Calculated properties

At the r2SCAN meta-GGA level, complex of one oxygen vacancy and 2 hydrogen atoms near the a-SiO₂/a-InGaZnO₄ interface (depth in a-SiO₂ = 1.6 Å, relative to interface 1) (remark: one site in one model; includes a wider rearrangement of the stack; its depth differs with its charge; not checked against measurements) shows a H binding energy, positive when bound, referenced to 2 separate H_i 4.1 Å into a-SiO₂, EF at the CBM of a-InGaZnO₄ of 1.52 eV.